First-principles data

We ran DFT-PBEsol on Nb cluster with 4 atoms on Ag(111) (non-reacted adsorption configuration) (remark: the same calculation in r2SCAN+rVV10 missed its lab check) and found that its energy of the heaped or upright form less the flat-lying form is 0.97 eV.

When Pd 6-atom cluster supported on TiN(111) with a complete O layer occupying the next layer of N sites (non-reacted adsorption configuration) is calculated with r2SCAN+rVV10 (remark: this method missed its lab check; an idealized termination), the energy of the heaped or upright form less the flat-lying form is -1.48 eV.

When Nb cluster with 4 atoms on Ti(0001) (non-reacted adsorption configuration) is calculated with r2SCAN+rVV10 (remark: this method missed its lab check; the slab's magnetism may be an artefact), the energy of the heaped or upright form less the flat-lying form is 1.50 eV.

When a 4-atom indium cluster supported on bare β-Si3N4(0001) (non-reacted adsorption configuration) is calculated with HSE06+D3(BJ)//r2SCAN+rVV10 (remark: the same calculation in r2SCAN+rVV10 missed its lab check; the surface is metastable, as it has a lower form), the energy of the heaped or upright form less the flat-lying form is 0.87 eV.